Formula & Symmetry & Case & Functional & Remark & Result \\
\hline
triclinic hafnium zirconium oxide (HfZrO4) & #2 & N_i, an ordered alloy, in the growth that favours it most, with chemical potentials relative to the elements of -1.03 eV for N & r2SCAN with HSE06 band edges & a lower state may be missing; not checked against measurements & formation energy for E_F in the middle of the band gap 5.35 eV \\
rutile SnO2 & #136 & B_Sn, with the pure elements as reservoirs & r2SCAN with HSE06 band edges + a polaron self-interaction correction & not checked against measurements & formation energy for E_F in the middle of the band gap 3.18 eV; lowest-formation-energy charge state at midgap 0.00 e \\
polar orthorhombic ZrO2 & - & Pb_Zr, with the pure elements as reservoirs & r2SCAN with HSE06 band edges & not checked against measurements & formation energy for E_F in the middle of the band gap 8.65 eV; lowest-formation-energy charge state at midgap 0.00 e \\
beta-Ga2O3 & - & Fe_Ga, on the 4i site with 6 O neighbours at a mean 2.00 Å, with the pure elements as reservoirs & HSE06 hybrid DFT & a hybrid suits this metal reservoir poorly; not checked against measurements & formation energy for E_F in the middle of the band gap 0.61 eV; lowest-formation-energy charge state at midgap 0.00 e; charge-state +2 formation energy (E_F at the VB maximum) -0.30 eV; charge-state +1 formation energy (E_F at the VB maximum) -0.04 eV; charge-state 0 formation energy (E_F at the VB maximum) 0.61 eV; charge-state -1 formation energy (E_F at the VB maximum) 4.37 eV \\
YAG (Y3Al5O12) & #230 & N_i, with the pure elements as reservoirs & rev-vdW-DF2 with HSE06 band edges & a lower state may be missing; not checked against measurements & formation energy for E_F in the middle of the band gap 5.18 eV; lowest-formation-energy charge state at midgap 0.00 e \\
cristobalite-like GeSe2 & #122 & Cl_Se, with the pure elements as reservoirs & rev-vdW-DF2 with HSE06 band edges & not checked against measurements & formation energy for E_F in the middle of the band gap -0.12 eV; lowest-formation-energy charge state at midgap 1 e \\
3C-SiC & #216 & P_Si, with the pure elements as reservoirs & rev-vdW-DF2 with HSE06 band edges & not checked against measurements & formation energy for E_F in the middle of the band gap 0.35 eV; lowest-formation-energy charge state at midgap 1 e \\
beta-Si3N4 & P63/m & interstitial Pd, with the pure elements as reservoirs & r2SCAN with HSE06 band edges & a lower state may be missing; not checked against measurements & formation energy for E_F in the middle of the band gap 2.85 eV; lowest-formation-energy charge state at midgap 0.00 e \\